Zr4Ti2NbN7 (R-3m, No. 166); MACE-MPA-0 (machine-learned potential); shear modulus (Hill average): 125.7 GPa; Young's modulus (Hill average): 325.2 GPa; elastic constant C11: 420.5 GPa; elastic constant C12: 169.9 GPa; elastic constant C13: 198.4 GPa; elastic constant C33: 386.5 GPa
Sn2GeSi (R3m); PBE; energy of formation: 0.2 eV/atom